compound  case  functional  remark  log10 of the uptake rate on Ru(0001) over that on Si3N4 (150 °C)  log10 of the uptake rate on Ru(0001) over that on Si3N4 (250 °C)  log10 of the uptake rate on Ru(0001) over that on Si3N4 (350 °C)
pristine Ru(0001) compared with an amorphous Si<sub>3</sub>N<sub>4</sub> surface carrying 4.3 NH<sub>2</sub> and 4.3 NH groups per nm²  initial uptake of tricarbonyl(2,3-dimethylbutadiene)ruthenium after the inhibitor butanal (100 Pa; a layer with a one-molecule gap in each cell wherever it stays), partial pressure of the precursor: 10 Pa  transition-state theory on rev-vdW-DF2//r2SCAN+rVV10 (no better than guessing on published processes)  this method missed its lab check on sticking probabilities; first steps on ideal surfaces, not a film's selectivity; one patch of a glass that a learned potential made; the slab has a lower form; this approach missed its lab check on selectivity; uptake on Ru(0001) may be too high  17.5  15.0  13.1